Computed values

With PBE, we obtain for ferroelectric LiTaO3 [R3c] (+1.5% uniaxial strain along [11-20]) (remark: without LO-TO splitting) an ω_max(Γ) of 881 1/cm.